Simulation summary

* Sc3AuC2 [P63/mmc]: r²SCAN K_0 113 GPa
* SrLaMnO4 [I4mm]: r2SCAN+U K_0 147 GPa
* Ca2NbN3 [C2/c]: r²SCAN K_0 122 GPa
* AuSe2 [P21/m]: r²SCAN K_0 30 GPa
* Fe3Pd4Cu [P4/mmm]: r²SCAN K_0 177 GPa
* Sr3IrN3 [P63/m]: r²SCAN K_0 74 GPa
* La3YIn [Cmcm]: r²SCAN K_0 35 GPa
* V5Ge3 [P63/mcm]: r²SCAN K_0 124 GPa
* PdBiAs2 [C2/m]: r²SCAN K_0 77 GPa
* Ga2(HPO3)3 [P63/m]: r²SCAN K_0 35 GPa
* InSn2Bi [Pmmn]: r2SCAN+rVV10 K_0 54 GPa
* Rh7Si [Fm-3m]: r²SCAN K_0 274 GPa